Computed values

Calculations on tetragonal Cu3AgMo2Nb2 in P4mm (under biaxial strain of +0.8% in the (001) plane) with r²SCAN yield a DOS within ~0.2 eV of E_F of 0.742 states/eV per atom, a total energy per atom referenced to zero strain of 1.618 meV/atom and an average in-plane normal stress (+ tensile, − compressive) of 2.398 GPa.
With PBEsol, we obtain for orthorhombic Hg2Mg2S3Se in Cmm2 (remark: without LO-TO splitting) a highest-frequency Γ mode without LO–TO splitting of 343 cm-1.
With r²SCAN, we obtain for SnSiO4 in P312 (+3% biaxial strain in the (0001) plane, other dimensions held) a total energy per atom referenced to zero strain of 18.49 meV/atom and an average in-plane normal stress (+ tensile, − compressive) of 5.040 GPa.
With PET-OMat-S (machine-learned potential), we obtain for rhombohedral W4SO7 in R3 a G_Hill of 92.64 GPa, a VRH-averaged elastic modulus E of 241.5 GPa, a stiffness matrix element C11 of 333.9 GPa, a stiffness matrix element C12 of 146.9 GPa, a stiffness matrix element C13 of 148.3 GPa and a stiffness matrix element C33 of 290.4 GPa.
With SCAN+rVV10, we obtain for trigonal In3Cu4Ni4Pd in P3m1 (at 3 gigapascals) a DOS within ~0.4 eV of E_F of 0.497 states/eV per atom.
With HSE06+D3, we obtain for trigonal Sb4TeSe3Cl4 in P3m1 (under biaxial strain of -2.4% in the (0001) plane) a theoretical band gap E_g of 1.72 eV.
With r²SCAN, we obtain for orthorhombic Cu4Ti2HfSi4 in Imm2 (under biaxial strain of -1% in the (010) plane) a lattice parameter a of 3.794 Å, a b-axis length of 6.340 Å, a c lattice constant of 12.57 Å, a ρ_calc of 7.038 g/cm³, an avg. NN distance r_NN of 2.402 Å and a shortest bond length from Cu to its first coordination sphere of 2.254 Å.
With PBEsol, we obtain for B2Al4N3As3 in Cm a DOS within ~0.4 eV of E_F of 0.244 states/eV per atom.